## NaInO2 in R-3m, #166
HSE06 results
theoretical energy gap: 3.60 eV
measured: band gap = 3.9 eV (powder)

## Ca3Zn2Ga in P4/mmm, +1% biaxial strain in the (100) plane, other dimensions held
HISS results
theoretical energy gap: 0.00 eV